formula, symmetry, case, theory, remark, net moment [μB per atom]
Cu2CoSn, Cmcm, -, r2SCAN, doubtful, 0.39
CoBr2, -, "nanosheet, two layers, parallel, Br over Co", rev-vdW-DF2, -, 1.00